Calculated properties

Q: What does PBEsol on HSE06 geometries give for hafnium-site iridium (Ir(Hf)) in monoclinic hafnium dioxide in P2₁/c, #14 (charge +2, spin 3/2, about C1 symmetry, nucleus: O with 1 Ir at 1.88 Å and 2 Hf at 2.29 to 2.33 Å, 1.88 Å from the atom with the most spin) (remark: the ground state is unsure)?
A: The isotropic ¹⁷O hyperfine coupling a is -4.40 MHz, the axial ¹⁷O hyperfine coupling b (A∥ = a + 2b) is -8.64 MHz, the quadrupole coupling eQVzz/h of ¹⁷O is -4.77 MHz and the net spin on the atom (in its Voronoi cell) is 0.352 electrons.

Task: estimate the HSE06-D3(BJ)//r2SCAN+rVV10 with a ωB97M-V cluster correction result for the etch step (*O)2Si(OH)2 + H2O(g) → (*O)Si(OH)3 + *OH (H2O breaking the Si-O back bond; once the site has reacted with 1 H2O) on amorphous SiO₂ surface bearing 1.4 free OH groups per square nanometer (reaction site: Si, initial bonds to O: 1.61, 1.62, 1.63 and 1.63 Å, bond broken: 1.63 Å, cell area: 1.45 nm²) (remark: not checked against measurements; one patch of a glass that a learned potential made; one site of one small amorphous model; the surface is metastable, as it has a lower form).
Answer: adsorption energy before reaction (negative if bound) -0.59 eV and reaction energy (from the separated reactants to the product) -0.19 eV